compound, space group, system, theory, remark, net moment [μB/atom]
MnSeF, P3m1, "sheet, 1 layer", rVV10, -, 1.33
CsCaMnCl6, C2, "(100) surface, 6.9 Å film", DFT-r2SCAN, -, 0.44
Ag2Co2TeO6, #12, -, r2SCAN+rVV10, -, 0.55
Mn2FePdNi2 (110) surface, #99, t_film = 5.8 Å, DFT-PBEsol, -, 2.04
TiFe2Rh, -, "slab cut parallel to the (110) plane, ca. 8 Å thick, outermost iron exchanged for osmium", DFT-PBEsol, -, 0.68
Sc3MnNi6Cu6, R3, -, DFT-r2SCAN, -, 0.26
NiAu2, -, "slab cut parallel to the (001) plane, ca. 13 Å thick, outermost gold exchanged for palladium", DFT-PBEsol, -, 0.20
In3FeIr4O14, #166, -, DFT-r2SCAN, -, 0.34
NaCl-type plutonium bismuthide (110) surface, -, t_film = 11.1 Å, DFT (LDA), not the ground state, 2.57
copper(II) tantalate (CuTa2O6), #2, -, DFT-PBEsol, doubtful, 0.11
Co2Pd3Mn4, #12, -, TM, -, 1.92
CdCl2-type cobalt dichloride, #166, "ultrathin sheet, 2-layer-thick film", DFT-HSE06, -, 1.00